Simulation summary

[r²SCAN] Fe2La2Si2C (C2/m, no. 12): formation energy from the elements = -0.51 eV per atom
[r²SCAN] Rh4RuEu2B4 (Fmmm, no. 69): K_0 = 179 GPa